First-principles data

With r2SCAN+rVV10, we obtain for an O dangling bond (backed by two Al) near the interface of amorphous Al2O3 on monolayer MoS2 (1.7 Å into the amorphous Al2O3 from interface 1, total charge 0, reaction: O-H + H′2 → O-H′ + HH′) (remark: one path at one site in one model; an end point may not be fully relaxed; not checked against measurements) a final-state energy E_FS measured from the neutral passivated site and gas-phase H2 at infinite separation of -0.01 eV.
With RPBE, we obtain for a Si₂Ge≡Ge• centre near the SiO2/relaxed Si0.25Ge0.75(001) interface (0.9 Å into the Si0.25Ge0.75 from interface 1, total charge 0, reaction: Ge-H + H′2 → Ge-H′ + HH′) (remark: one path at one site in one model; the products have a lower arrangement; the same calculation in HSE06 missed its lab check) a final-state energy E_FS measured from the neutral passivated site and gas-phase H2 at infinite separation of 1.02 eV.